Calculated properties

Mg3In2Se6 [R3], (10-10) surface
functional: r2SCAN+rVV10
surface energy per unit area: 0.6 J/m2

rhombohedral Ge1 Te3 Zr1 [R-3]
functional: DFT (r2SCAN)
volume: 31 Å3/atom